Computed values

With r²SCAN, we obtain for Ag1 C1 Na1 O3 (P63/mmc) (remark: doubtful: the cell and its end members may not have kept one structure) a formation energy referenced to the P63/mmc phases of Na2CO3 and Ag2CO3 of -30.36 meV per atom.